First-principles data

At the r2SCAN level, a stack of SiO2 on Si(001) under 1.5% biaxial compression (interface 1) (remark: one small model of the interface; the same calculation in HSE06 missed its lab check) shows a VBO (VBM of Si minus VBM of amorphous SiO<sub>2</sub>) of 2.97 eV and a conduction band step going from Si up to amorphous SiO<sub>2</sub> of 2.82 eV.